Simulation summary

Compound	Space group	System	Theory	Result
palladium silicide	P-62m	C at a vacancy trap on the Si sublattice, lowest-energy Si site, C coordinated to 6 Pd	r2SCAN meta-GGA	vibrational energy ħω of C in the fixed host (lowest of three modes) 29 meV; vibrational energy ħω of C in the fixed host (middle of three modes) 44 meV; vibrational energy ħω of C in the fixed host (highest of three modes) 44 meV
vanadium disilicide	P6222	C diffusing interstitially, rate-limiting transition state for 3D diffusion, C with 2 Si and 2 V neighbors	r2SCAN meta-GGA	vibrational energy ħω of C in the fixed host (lower of two modes across the path) 72 meV; vibrational energy ħω of C in the fixed host (higher of two modes across the path) 89 meV